Calculated properties

- clean NiAl(110) slab, O atom (bonded to Mo, and to Al of the surface; one of 2 alike) of intact adsorbed MoO2Cl2, 1.08 nm⁻² coverage: r2SCAN+rVV10 bond length O-Mo 1.81 Å, bond length O-Al (to the surface) 1.85 Å, height above the adsorbate-free surface's top heavy atom 1.9 Å
- α-cristobalite SiO2(101) with 4.9 single silanols per nm², O atom (in Cl3MoO; bonded to Mo) of the adsorbed product of the step O-H* + MoOCl4 → O-MoOCl3* + HCl, coverage 0.61 per nm²: r2SCAN+rVV10 (remark: the product may have lower forms) bond length O-Mo 1.65 Å, height above the adsorbate-free surface's top heavy atom 2.9 Å
- hydroxylated bixbyite Y2O3(111), with 3.1 bridging OH per nm², O atom (in ClMoO2; bonded to Mo, and to Y of the surface; one of 2 alike) of the adsorbed product of the step O-H* + MoO2Cl2 → O-MoO2Cl* + HCl, coverage 0.52 per nm²: r2SCAN+rVV10 (remark: the product may have lower forms) bond length O-Mo 1.73 Å, bond length O-Y (to the surface) 2.43 Å, height above the adsorbate-free surface's top heavy atom 0.8 Å
- bare rutile TiO2(110), O atom (in ClMoO2; bonded to Mo) of the adsorbed product of the step MoO2Cl2 → MoO2Cl* + Cl*, coverage 0.87 per nm²: r2SCAN+rVV10 (remark: the product may have lower forms) bond length O-Mo 1.67 Å, height above the adsorbate-free surface's top heavy atom 2.5 Å